First-principles data

At the r2SCAN+rVV10 level, a loss peak (mostly the Si-H stretch of SiH2 bonded to two Si) in the infrared difference spectrum (after less before, reacting groups only, field normal to the surface, 20 cm-1 line width) of the step H* + H* → H2(g) (with one atom from each of two neighbouring top atoms that aren't dimerised (SiH-H and SiH-H); each site atom also has an outer H) on H-terminated Si(001)-(2×1) (slab model with a cell area of 2.4 nm²) (remark: not checked against measurements; this method's intensities are noisy on Si and Ge, and weak ones by twofold or more; the product may have lower forms) shows an infrared (IR) absorption intensity lost per simulation cell, as for one line of the same height of 18 km/mol.